{"formula": "Ni₃AuN", "sg": "Pm-3m", "xc": "GGA-PBEsol", "remark": "the magnetic order is undecided", "largest site-resolved magnetic moment [Bohr magnetons]": 0.17, "saturation magnetization [T]": 0.12, "abs(P(EF)) [%]": 20, "min(E_non-FM) − EFM [meV per magnetic atom]": 2}
{"formula": "Sr₁₆CuHf₁₅O₄₅F₃", "sg": "R3", "xc": "HSE06 hybrid DFT", "calculated SOC-corrected band gap [eV]": 3.33}